First-principles data

r2SCAN+rVV10 run on amorphous Ta2O5 with 4.7 OH per nm², carrying the product of Mo(cht)(CO)3 → Mo(cht)(CO)2* + CO, reaction Mo(cht)(CO)2* + H2 → MoH(CO)2(cht·H)* (with further changes of bonds), 1.27 nm² cell (remark: one patch of a glass that a learned potential made; other bonds change too; the slab has a lower form) finished: Bader atomic charge of the Mo atom taking part in the reaction, at the transition state = 1.52 e, Bader atomic charge of the C atom taking part in the reaction, at the transition state = -0.18 e
r2SCAN+rVV10 run on TiN(111) with 1 ML of O in the next N positions and H on 1/3 of the O, holding the O-MoOCl3* left by O-H* + MoOCl4 → O-MoOCl3* + HCl, reaction MoOCl3* + H2 → MoHCl3(OH)*, supercell area of 0.93 nm² (remark: other bonds change too; the precursor's own reaction is doubtful) finished: Bader atomic charge of the Mo atom taking part in the reaction, at the transition state = 1.95 e, Bader atomic charge of the O atom taking part in the reaction, at the transition state = -1.14 e
r2SCAN+rVV10 run on non-crystalline TiO2 with 4.1 OH groups per square nanometre and Mo(=NtBu)2(NMe2) grafted onto O by dimethylamine elimination between Mo(=NtBu)2(NMe2)2 and a surface O-H group, reaction Mo(NtBu)2(NMe2)* + H2 → MoH(NtBu)2* + HNMe2 (with further changes of bonds), supercell area of 1.46 nm² (remark: one patch of a glass that a learned potential made; other bonds change too; the precursor's own reaction is doubtful) finished: Bader atomic charge of the Mo atom taking part in the reaction, at the transition state = 2.28 e, Bader atomic charge of the N atom taking part in the reaction, at the transition state = -1.15 e
r2SCAN+rVV10 run on bare Mo(110), reaction WCl5 → WCl4* + Cl*, 1.12 nm² cell (remark: a structure isn't fully relaxed) finished: Bader atomic charge of the Mo atom taking part in the reaction, at the transition state = 0.17 e, Bader atomic charge of the W atom taking part in the reaction, at the transition state = 1.24 e, Bader atomic charge of the Cl atom taking part in the reaction, at the transition state = -0.62 e
r2SCAN+rVV10 run on bare Ru(10-10) surface, reaction MoO2Cl2 → MoO2Cl* + Cl* at a full inhibitor layer of (dimethylamino)trimethylsilane (bound by SiMe3(NMe2) → SiC5H14N* + ½ H2; 2.2 per nm²), supercell area of 0.92 nm² (remark: r2SCAN+rVV10's magnetism here may be an artefact) finished: Bader atomic charge of the Mo atom taking part in the reaction, at the transition state = 1.83 e, Bader atomic charge of the Cl atom taking part in the reaction, at the transition state = -0.52 e